the MgBaAsH(11-20) surface (P3m1) (9.0 Å slab) was studied in HSE06, where its ionization energy equals 4.53 eV.